Computed values

Task: estimate the DFT-HSE06 result for In2AlScO6 (R3, No. 146) (remark: doubtful: it includes the strain energy of another functional's geometry).
Answer: ScIn3O6–ScAl3O6 mixing energy (R3 endmembers as reference) 34.85 meV/atom